First-principles data

## SnSc8Sb5 (space group I-4), substitutional Bi on the Sb site (Bi_Sb) (site 1 of 2), 1 out of 10
r2SCAN results
lattice constant a: 8.726 Å
lattice constant c: 8.683 Å
mean distance from the doped site to its 8 nearest neighbours: 3.064 Å
change in volume per atom: 0.585 %